According to rev-vdW-DF2, interstitial fluorine just below the silicon-terminated (011) surface of PtSi (b < a < c, F adlayer at 10.1 nm⁻² (8/cell), most weakly held adatom, most stable subsurface site (≤ 2.37 Å), coadsorbed atoms left on the surface) (remark: the layer reconstructs the surface, and other reconstructions may be lower; metastable, as a structure with a displaced host atom lies lower) has a maximum host-atom displacement induced by all F atoms in the cell of 1.88 angstrom and a host-lattice strain energy per cell due to all F atoms of 3.53 eV.

According to rev-vdW-DF2, interstitial oxygen just below the silicon-terminated (021) surface of ZrSi₂ (b > a > c, O at 1.6 atoms nm⁻², most stable site, depth 2.58 to 5.16 Å) has a maximum displacement of the host atoms of 0.62 angstrom and a deformation energy E_def of the host lattice of 1.11 eV.

At the rev-vdW-DF2 level, subsurface interstitial C under the W(100) surface (1.2 C atoms/nm², most stable site 2.15 to 4.3 Å deep) shows a maximum displacement of the host atoms of 0.48 angstrom and a deformation energy E_def of the host lattice of 1.86 eV.

At the rev-vdW-DF2 level, the saddle point for O migration into the Al-terminated (100) surface of NiAl (1.5 O atoms per nm², between the lowest-energy site up to 2.15 Å below the surface and the lowest-energy site 2.15–4.3 Å below it) shows a maximum displacement of the host atoms of 0.54 angstrom and a deformation energy E_def of the host lattice of 1.35 eV.